Simulation summary

* AgCu$_3$O$_2$ (space group R$\bar{3}$m, rhombohedral): r2SCAN+rVV10 (remark: without LO-TO splitting) ω$_{max}$(Γ) 643 1/cm
* YSc$_2$In$_2$N$_5$ (space group R3m, rhombohedral): SevenNet-l3i5+D3(BJ) (machine-learned potential) (remark: without LO-TO splitting) ω$_{max}$(Γ) 632 1/cm
* SiZrCN (space group P4/mmm, tetragonal): PET-OMAD-S (machine-learned potential) (remark: without LO-TO splitting) ω$_{max}$(Γ) 630 1/cm
* CsLaZr$_2$O$_6$ (space group Amm2, orthorhombic): r²SCAN (remark: without LO-TO splitting) ω$_{max}$(Γ) 722 1/cm
* Ba2ZrPbO6 (space group P4/mmm), +2.4% biaxial strain in the (001) plane: PBEsol (remark: without LO-TO splitting) ω$_{max}$(Γ) 717 1/cm
* Ba$_2$AgSb (space group Fm$\bar{3}$m, cubic), +1% biaxial strain in the (110) plane: PBE (remark: without LO-TO splitting) ω$_{max}$(Γ) 88 1/cm
* RbPbIClBr (space group Pmmm, orthorhombic): LDA (remark: without LO-TO splitting) ω$_{max}$(Γ) 165 1/cm
* Re$_3$FeSi$_4$ (space group R3, rhombohedral): PET-OMat-S (machine-learned potential) (remark: without LO-TO splitting) ω$_{max}$(Γ) 444 1/cm
* WO3 (space group Pm-3m), -3% biaxial strain in the (110) plane: PET-OMAD-S (machine-learned potential) (remark: without LO-TO splitting) ω$_{max}$(Γ) 723 1/cm
* NaSbTe$_2$ (space group R$\bar{3}$m, rhombohedral), +2.4% uniaxial strain along [0001]: PBE+D3(BJ) (remark: doubtful; without LO-TO splitting) ω$_{max}$(Γ) 247 1/cm
* BAlP$_2$ (space group R3m, rhombohedral): PBEsol (remark: without LO-TO splitting) ω$_{max}$(Γ) 706 1/cm
* Ge$_2$ZrSnO$_6$ (space group I4mm, tetragonal): SevenNet-0 (machine-learned potential) (remark: without LO-TO splitting) ω$_{max}$(Γ) 852 1/cm